Computed values

With DFT (PBEsol), we obtain for the In_Ag defect in LaPt₄Ag (F4̄3m) (1 in 8) a ΔE_sub of -0.97 eV. Calculations on O substituting for C in V2AlC MAX phase (P63/mmc) (1 in 8) with HSE06 hybrid DFT (remark: doubtful: it includes the strain energy of another functional's geometry) yield a ΔE_sub of -1.39 eV. Calculations on the Ga_Si defect (6-fold site) in HfGe₂Si₃N₈ (C2/m) (1 in 6) with DFT (PBEsol) yield a ΔE_sub of 2.70 eV. With BEEF-vdW, we obtain for Sn substituting for V in Mg3V2O8 (Cmce) (1 in 4) (remark: doubtful: it includes the strain energy of another functional's geometry) a ΔE_sub of 5.59 eV. With AM05, we obtain for the Ir_Si defect (10-fold site) in Nb₅Si₃ (Fmmm) (1 in 12) (remark: doubtful: it includes the strain energy of another functional's geometry) a ΔE_sub of 1.51 eV. Calculations on the Co_Cu defect in IrCu₂ (P3̄m1) (1 in 18) with SevenNet-0 (machine-learned potential) yield a ΔE_sub of 0.40 eV. With vdW-DF-C09, we obtain for the La_Zr defect (site 1 of 2) in BaSr₃Zr₄O₁₂ (Pm) (1 in 8) (remark: doubtful: it includes the strain energy of another functional's geometry) a ΔE_sub of 4.42 eV. Calculations on the Ta_Sc defect in CaScSn₆ (P4/mmm) (1 in 4) with PET-OMAD-S (machine-learned potential) yield a ΔE_sub of 2.59 eV. With r2SCAN meta-GGA, we obtain for Ge substituting for C (next to 6 Ti) in Ti3TaC2 (R-3m) (1 in 8) a ΔE_sub of 3.66 eV. With DFT (PBEsol), we obtain for the Sn_P defect in IrPTe (Pbca) (1 in 8) a ΔE_sub of 1.60 eV. With DFT (PBEsol), we obtain for the F_B defect in AlB2-type HfB₂ (1 in 16) a ΔE_sub of 3.39 eV. Calculations on the K_Sr defect in SrZnF₅ (C2/c) (1 in 4) with rev-vdW-DF2 (remark: doubtful: it includes the strain energy of another functional's geometry) yield a ΔE_sub of 6.65 eV. With DFT (PBEsol), we obtain for the F_N defect (next to 3 Hf, 2 Ti and 1 Zr) in Hf₅ZrTi₂N₄ (P1) (1 in 12) a ΔE_sub of 1.04 eV. With PET-OMAD-S (machine-learned potential), we obtain for the Ge_In defect in AuCu₄In (F4̄3m) (1 in 4) a ΔE_sub of 0.56 eV. Calculations on the Cd_Ag defect in AgInSn₂ (P4/mmm) (1 in 9) with PET-OMat-S (machine-learned potential) yield a ΔE_sub of 0.09 eV. Calculations on the Fe_Cd defect in zincblende CdTe (1 in 16) with DFT (PBEsol) yield a ΔE_sub of 1.69 eV. With r2SCAN+rVV10, we obtain for Cu substituting for Zn (next to 4 Ir and 4 Zn) in TaIrZn2 (F-43m) (1 in 16) a ΔE_sub of 0.58 eV. Calculations on the Cl_S defect (site 2 of 4) in wurtzite-kesterite Ag₂ZnSiS₄ (1 in 16) with PET-OMat-S (machine-learned potential) yield a ΔE_sub of 0.14 eV. Calculations on the As_Se defect (site 1 of 2) in Ta₂WSe₂Te₄ (P3m1) (1 in 8) with MACE-MPA-0 (machine-learned potential) (remark: doubtful: it includes the strain energy of another functional's geometry) yield a ΔE_sub of 1.27 eV. Calculations on the Ca_Pt defect in Pt₂CuAl (P4/mmm) (1 in 16) with DFT (PBEsol) yield a ΔE_sub of 1.91 eV. Calculations on Ag substituting for In (5-fold site) in SrMgIn3 (I-4m2) (1 in 15) with PET-OMAD-S (machine-learned potential) yield a ΔE_sub of -0.09 eV. With SevenNet-0 (machine-learned potential), we obtain for Cl substituting for Br (2-fold site) in Ag2PbBr4 (C2/m) (1 in 16) (remark: doubtful: it relaxed to a cell whose proportions differ from the given one's by over 8%) a ΔE_sub of -0.19 eV. Calculations on Tl substituting for Cs in Cs2Hg3I8 (P1) (1 in 4) with HSE06 hybrid DFT (remark: doubtful: it includes the strain energy of another functional's geometry) yield a ΔE_sub of 2.11 eV. With r2SCAN meta-GGA, we obtain for the Se_S defect (site 3 of 3) in Sc₆GeS₅ (C2/m) (1 in 20) a ΔE_sub of 0.63 eV.